Computed values

1. Rb₃La₃NpO₈ (rubidium lanthanum neptunium oxide) (space group R3̄m, no. 166): r2SCAN cell volume per atom 21 Å³/atom
2. intermetallic Cr₂FeNi₉ (space group P4/mmm, no. 123): r2SCAN ρλ along the worst axis 15.0 ×10⁻¹⁶ Ω m², current spin polarization 11 %